r2SCAN+SOC gives hole carriers in orthorhombic Sr2ZnS3 (Pnma, No. 62) a thermopower S with 1e+18 carriers/cm³ at 900 K of 729 uV/K, a thermopower S with 1e+19 carriers/cm³ at 900 K of 531 uV/K, a thermopower S with 1e+20 carriers/cm³ at 900 K of 334 uV/K and a thermopower S with 1e+21 carriers/cm³ at 900 K of 153 uV/K. HSE06+SOC gives hole carriers in orthorhombic La3ReO8 (Cmcm, No. 63) a thermopower S with 1e+18 carriers/cm³ at 900 K of 824 uV/K, a thermopower S with 1e+19 carriers/cm³ at 900 K of 626 uV/K, a thermopower S with 1e+20 carriers/cm³ at 900 K of 428 uV/K and a thermopower S with 1e+21 carriers/cm³ at 900 K of 228 uV/K. r2SCAN+SOC predicts that hole carriers in monoclinic AgCuGeSe3 (Cc, No. 9) (remark: The undoped crystal's own electrons and holes change the coefficient by 10 μV/K or more up to 10¹⁹ per cm³ at 300 K, up to 10²⁰ at 600 K and up to 10²⁰ at 900 K, and the second set's often at heavier doping and lower temperature too. Those values, of which some even have their sign reversed, hang on the gap, and on giving electrons and holes the same relaxation time. r2SCAN usually makes a gap too narrow. HSE06 gives these bands a gap of 0.41 eV) has a thermopower S with 1e+18 carriers/cm³ at 900 K of -53 uV/K, a thermopower S with 1e+19 carriers/cm³ at 900 K of -33 uV/K, a thermopower S with 1e+20 carriers/cm³ at 900 K of 137 uV/K and a thermopower S with 1e+21 carriers/cm³ at 900 K of 138 uV/K. HSE06+SOC gives hole carriers in monoclinic Cu3GaAl2Se6 (C2, No. 5) a thermopower S with 1e+18 carriers/cm³ at 900 K of 697 uV/K, a thermopower S with 1e+19 carriers/cm³ at 900 K of 499 uV/K, a thermopower S with 1e+20 carriers/cm³ at 900 K of 307 uV/K and a thermopower S with 1e+21 carriers/cm³ at 900 K of 144 uV/K. r2SCAN+SOC gives electron carriers in monoclinic calcium gallogermanate (C2, No. 5) a thermopower S with 1e+18 carriers/cm³ at 900 K of -516 uV/K, a thermopower S with 1e+19 carriers/cm³ at 900 K of -320 uV/K and a thermopower S with 1e+20 carriers/cm³ at 900 K of -142 uV/K. r2SCAN+SOC predicts that holes in CdZnS2 (P-4m2) has a thermopower S with 1e+18 carriers/cm³ at 900 K of 732 uV/K, a thermopower S with 1e+19 carriers/cm³ at 900 K of 534 uV/K, a thermopower S with 1e+20 carriers/cm³ at 900 K of 340 uV/K and a thermopower S with 1e+21 carriers/cm³ at 900 K of 168 uV/K. r2SCAN+SOC gives holes in NaCuTiS3 (Pnma) (remark: The undoped crystal's own electrons and holes change the coefficient by 10 μV/K or more up to 10¹⁸ per cm³ at 300 K, up to 10²⁰ at 600 K and up to 10²⁰ at 900 K, and the second set's often at heavier doping and lower temperature too. Those values hang on the gap, and on giving electrons and holes the same relaxation time. r2SCAN usually makes a gap too narrow. HSE06 gives these bands a gap of 0.96 eV) a thermopower S with 1e+18 carriers/cm³ at 900 K of 34 uV/K, a thermopower S with 1e+19 carriers/cm³ at 900 K of 48 uV/K, a thermopower S with 1e+20 carriers/cm³ at 900 K of 145 uV/K and a thermopower S with 1e+21 carriers/cm³ at 900 K of 98 uV/K. r2SCAN+SOC predicts that electron carriers in trigonal cadmium hexacyanoosmate(II) (P-31m, No. 162) has a thermopower S with 1e+18 carriers/cm³ at 900 K of -656 uV/K, a thermopower S with 1e+19 carriers/cm³ at 900 K of -460 uV/K, a thermopower S with 1e+20 carriers/cm³ at 900 K of -276 uV/K and a thermopower S with 1e+21 carriers/cm³ at 900 K of -139 uV/K.